Computed values

Cl substituting for Al at the Σ5 (310)[001] symmetric tilt grain boundary in θ-CuAl2, 1.1 solute atoms per nm²
functional: LAK + Landauer transport
remark: the same calculation in r2SCAN missed its lab check on pure metals' clean boundaries; may include another fault beside the boundary; may not be converged
increase in resistance-area product over the clean boundary: 0.203 fΩ m²
ASR (area-specific resistance): 0.727 fΩ m²
mean electron reflectivity: 39.8 %
specific Landauer conductance (per unit area): 0.5477 ×10¹⁵ S/m²